Compound & Space group & Theory & Result \\
\hline
BaCaCu2As2 & P-3m1 & DFT (r2SCAN) & N(E$_F$) 0.073 per eV per atom \\
Rb6Mn2CrCl12 & I4/mmm & r2SCAN+U+rVV10 & number of 3p electrons per chlorine atom in filled states 5.7; occupied Cl 3p band center relative to the Fermi level -4.57 eV \\
Ca5Al2Bi6 & Pbam & r2SCAN+rVV10 & average volume per atom 30.6 Å³ per atom \\
Ca-Ni-Zn compound Ca$_2$Ni$_2$Zn & #15 & DFT (r2SCAN) & plasma frequency ω$_p$ 3.16 eV; rms band velocity at the Fermi level 3.95 ×10⁵ m/s; figure of merit ρ$_{0λ}$ 20.7 ×10⁻¹⁶ Ω m²; minimum plasma frequency 2.75 eV; maximum plasma frequency 3.77 eV; resistivity scaling figure of merit ρλ for the best axis 14.9 ×10⁻¹⁶ Ω m² \\
Y8RhAg2 & C2/m & DFT (r2SCAN) & magnetic moment on the rhodium atom 0.05 Bohr magnetons \\
HfTiSbP & P63mc & DFT (r2SCAN) & Re(ε) at 633 nm 5.7; imaginary permittivity ε″ at 633 nm 17 \\
La7Ni3 & P63mc & DFT (r2SCAN) & formation energy from the elements -0.20 eV atom⁻¹ \\
Nb-Pd-Au compound Nb$_6$Pd$_5$Au & #71 & DFT (r2SCAN) & volume-normalized absorption cross section of a small nanosphere in water (400–700 nm) 16 μm²/μm³; volume-normalized absorption cross section of a small nanosphere in water (700–1350 nm) 3.5 μm²/μm³ \\
YMnCoSi$_2$ (yttrium manganese cobalt silicide) & #119 & DFT (r2SCAN) & number of 3p electrons per silicon atom in filled states 3.1; occupied Si 3p band center relative to the Fermi level -3.57 eV \\
Ni$_6$GaAs (nickel gallium arsenide) & #123 & DFT (r2SCAN) & imaginary part of the interband dielectric function at 3 eV 9.5; imaginary part of the interband dielectric function at 5 eV 8.2 \\
Sc-Ni-Pt-Cu compound Sc$_4$Ni$_2$PtCu & #166 & DFT (r2SCAN) & modulus of rigidity 49.6 GPa; elastic modulus 131 GPa; Poisson ratio (ν) 0.32; density 7.01 g cm⁻³; bulk modulus 119 GPa; elastic anisotropy index Aᵁ 0.00 \\
Sr-Y-Rh compound SrY$_2$Rh$_9$ & #166 & DFT (r2SCAN) & Sr 4d projected DOS at the Fermi level (states/eV per Sr atom) 0.27; Y 4d projected DOS at the Fermi level (states/eV per Y atom) 0.22; Rh 4d projected DOS at the Fermi level (states/eV per Rh atom) 1.11 \\
Ru-Zn compound RuZn$_3$ & #139 & DFT (r2SCAN) & absorptive part ε$_2$ of the interband dielectric function averaged from 800 to 2500 nm 18 \\
Sr-In-Bi compound Sr$_3$In$_2$Bi$_3$ & #63 & r2SCAN+rVV10 & average Bader volume per Sr atom 22.1 Å^3; average Bader volume per In atom 34.4 Å^3; average Bader volume per Bi atom 44.8 Å^3 \\
HfTaMnFe & F-43m & DFT (r2SCAN) & N(E$_F$) with SOC 0.13 per eV per atom; cohesive energy per atom with spin-orbit coupling (SOC) 5.43 eV atom⁻¹ \\
Y$_4$IrSe$_2$S & #74 & DFT (r2SCAN) & N(E$_F$) with SOC 0.53 per eV per atom \\